Computed values

1. Ga₄SbAs₃ (#215): DFT-r2SCAN fully quasi-harmonic mean linear thermal expansivity at T = 300 K computed with r2SCAN 7.1 ppm/K, r²SCAN fraction of the positive part of CTE(300 K) compensated by modes with γi < 0 7 %
2. AlSb (#216): r2SCAN+rVV10 fully quasi-harmonic mean linear thermal expansivity at T = 300 K computed with r2SCAN 4.4 ppm/K, r²SCAN fraction of the positive part of CTE(300 K) compensated by modes with γi < 0 29 % [experiment: linear thermal expansion coefficient 3.7 10⁻⁶/K (zincblende, 300 K)]
3. La3Te4 (I-43d): DFT-r2SCAN fully quasi-harmonic mean linear thermal expansivity at T = 300 K computed with r2SCAN 20.1 ppm/K, r²SCAN fraction of the positive part of CTE(300 K) compensated by modes with γi < 0 0.00 %
4. MgZrN₂ (#141): DFT-r2SCAN fully quasi-harmonic mean linear thermal expansivity at T = 300 K computed with r2SCAN 10.0 ppm/K, r²SCAN fraction of the positive part of CTE(300 K) compensated by modes with γi < 0 0.00 %, minimum principal CTE α_min at 300 K (r2SCAN) 7.6 ppm/K, highest linear thermal expansivity over all directions at 300 K from r2SCAN 13.3 ppm/K
5. Mg2Pd5 (C2/m): DFT-r2SCAN fully quasi-harmonic mean linear thermal expansivity at T = 300 K computed with r2SCAN 14.9 ppm/K, r²SCAN fraction of the positive part of CTE(300 K) compensated by modes with γi < 0 0.00 %